First-principles data

bare monoclinic HfO2(001), surface Hf atom (bonded to 6 O; 0.8 Å below the adsorbate-free surface's top heavy atom) beside intact adsorbed acetic acid, coverage 0.95 per nm² by PBEsol ΔSCF on r²SCAN+rVV10 geometries (remark: its lab check passed, but had no case like this; the surface is metastable, as it has a lower form; at best metastable, as a reacted form is lower; a bond of the surface opens; less sure for a transition metal in a compound) => Hf 4f7/2 core-level shift with respect to the substrate line 0.18 eV
α-quartz silica, C–O complex (C_Si–O_i), q = -1, S = 1/2, approximately C1 symmetry by r²SCAN on HSE06 geometries (remark: this charge is never the stable one) => total spin-up minus spin-down population of the C atoms 0.00 electrons, total spin-up minus spin-down population of the O atoms 1.02 electrons, total spin-up minus spin-down population of the Si atoms -0.02 electrons
Ti (space group P63/mmc), randomly placed P atoms on Ti sites, 3.1 per 100 lattice sites by LDA on PBEsol geometries => g(E_F), electronic density of states per atom at the Fermi level 1.0 states/(eV atom)
Sn_N in free-standing monolayer h-BN by dielectric-dependent range-separated hybrid r²SCAN => favoured charge state q for E_F in the middle of the gap 0.00 e, maximum stable charge state 1 e, lower end of the range of stable charges -1 e